Computed values

formula	symmetry	theory	remark	result
triclinic Fe2Co13(-113) surface	No. 2	r²SCAN	on (−113), nearest to Co	r2SCAN dissociative adsorption energy of H2O (adjacent fragments) -1.47 eV
monoclinic Co3In2O8	No. 12	r²SCAN	the magnetic order is undecided	net magnetization 0.08 μB/atom